Calculated properties

Crystal & Space group & System & Theory & Remark & Largest shift of a host atom [Å] \\
\hline
Rb2KMnF6 & I4/m & neutral F vacancy (6-fold site), 30-atom cell & r2SCAN & - & 0.176 \\
tetragonal BaLaBi & I4/mmm & neutral La interstitial, calculated in a cell of 30 atoms & r2SCAN & - & 0.292 \\
monoclinic Sr2PdGe2 & C2/m & neutral Ge-site vacancy (9-fold site), calculated in a cell of 30 atoms & r2SCAN & - & 0.347 \\
tetragonal Sc3AgIn2 & P4/mmm & neutral interstitial N atom, calculated in a cell of 24 atoms & r2SCAN & - & 0.338 \\
Zr2Ir & I4/mcm & neutral Ir interstitial, 24-atom cell & r2SCAN & - & 0.387 \\
MnIn2SnO6 & R-3 & neutral F interstitial, 30-atom cell & r2SCAN & not the ground state; doubtful: the cells may differ in a second way, such as a distortion that only some of them made, so their differences needn't come from the stated change & 1.226 \\
orthorhombic ReCl2Br2 & Immm & neutral Br interstitial, calculated in a cell of 30 atoms & r²SCAN+D3(BJ) & - & 1.580 \\
orthorhombic SrScAgSeTe2 & Cmcm & neutral interstitial O atom, calculated in a cell of 36 atoms & r2SCAN & - & 0.619 \\